compound  symmetry  system  theory  remark  result  experiment
ordered SnSi₁.₅Ge₀.₅C₂  P3m1, #156  -  PET-OMat-S (machine-learned potential)  -  G_VRH 82.92 GPa; VRH Young's modulus 205.0 GPa; second-order elastic constant C11 230.5 GPa; second-order elastic constant C12 70.30 GPa; second-order elastic constant C13 67.36 GPa; second-order elastic constant C33 302.5 GPa  -
NiCoSi₄  R3̄m, #166  (112̄0) surface, 3.7 Å film  DFT (LDA)  -  work function Φ 4.92 eV  -
berndtite (SnS₂)  P3̄m1, #164  N_S center, under +1.6% of biaxial strain in the (0001) plane, 1 in 18  HSE06@PBE  doubtful  computed largest energy gap near the Fermi level 1.262 eV  undoped SnS2 (P-3m1): band gap 2.28 eV (single crystal, 300 K, indirect, XPS and IPES)
PbFCl-type ZrOS  -  (100) surface, 9.0 Å film  DFT-PBEsol  -  valence band maximum below the vacuum level 5.91 eV  -